{"compound": "(10-10)-oriented Rb2MnHgCl6 surface", "space_group": "#148", "system": "8.4 Å film", "method": "r²SCAN+rVV10", "remark": "not the ground state", "electron affinity [eV]": 3.50}
{"compound": "(100)-oriented BiCoO3 surface", "space_group": "#62", "system": "10.9 Å film", "method": "HSE12+SOC", "electron affinity [eV]": 3.75}
{"compound": "(100)-oriented Ca2CdSb2 surface", "space_group": "#36", "system": "9.2 Å film", "method": "PBEsol+D3(BJ)", "electron affinity [eV]": 3.42}
{"compound": "CdZn3S3Te", "space_group": "Cm", "system": "(010) surface, 5.9 Å film", "method": "r²SCAN", "electron affinity [eV]": 3.39}
{"compound": "(010)-oriented ordered PbSe0.5Te0.5 surface", "space_group": "#12", "system": "17.8 Å film", "method": "HSE06", "electron affinity [eV]": 3.75}
{"compound": "(010)-oriented Ag2CdSiS3Te surface", "space_group": "#8", "system": "11.8 Å film", "method": "PBEsol", "electron affinity [eV]": 4.29}
{"compound": "LaHI2", "system": "neutral H vacancy in a sheet, 64-atom cell", "method": "HSE06", "electron affinity [eV]": 3.28}
{"compound": "(11-20)-oriented HgAsP surface", "space_group": "#160", "system": "8.7 Å film", "method": "optB88-vdW", "electron affinity [eV]": 4.56}
{"compound": "(010)-oriented SrSn2Te3 surface", "space_group": "#71", "system": "9.6 Å film", "method": "HSEsol", "electron affinity [eV]": 3.38}
{"compound": "InGa2Te2Se", "space_group": "Cm", "system": "sheet, 2 layers", "method": "HSE06+D3", "electron affinity [eV]": 3.56}
{"compound": "GaBP2", "space_group": "P3m1", "system": "(11-20) surface, 7.0 Å film", "method": "LDA", "electron affinity [eV]": 4.46}
{"compound": "(100)-oriented YbCeSe3 surface", "space_group": "#63", "system": "4.0 Å film", "method": "PBEsol", "remark": "doubtful: the smearing may have much effect on the result", "electron affinity [eV]": 4.88}